Computed values

reaction Al(CH3CH(CH2)CH3)(CH3)* → Al(CH3)* + CH3CH(CH2)CH3* on Al-terminated D023-ZrAl3(110) by rev-vdW-DF2 (remark: this method puts whole depositions too far uphill) → surface reaction energy ΔE, each adsorbate in its own cell -0.14 eV
the reaction Al(iPr-amd)(C2H5)* → Al(C2H5)* + iPr-amd* on Al-terminated NiAl(100), iPr-amd: N,N'-diisopropylacetamidinate by RPBE//rev-vdW-DF2 (remark: this method puts whole depositions too far uphill) → surface reaction energy ΔE, each adsorbate in its own cell -1.24 eV
the reaction SiIN(CH3)2* → N(CH3)2* + SiI* on Si/Ti-terminated C54-TiSi2(131) (axes a < b < c) by RPBE//rev-vdW-DF2 (remark: not checked against measurements; a bond is so stretched that an adsorbate may be little more than its pieces) → surface reaction energy ΔE, each adsorbate in its own cell 0.06 eV
the reaction N2O* → N2* + O* on Ru(0001) precovered with 5.9 Cl per nm², 1.02 nm² cell by r2SCAN+rVV10//rev-vdW-DF2 (remark: not checked against measurements) → surface reaction energy ΔE, each adsorbate in its own cell -3.11 eV